DFT results

DFT (LDA) gives MgAl₂CGe [P3m1, trigonal] a N(E) within ~0.2 eV of E_F of 0.183 states/eV per atom.
DFT-r2SCAN gives a 2D slab of MoReS₄ a N(E) within ~0.2 eV of E_F of 0.527 states/eV per atom.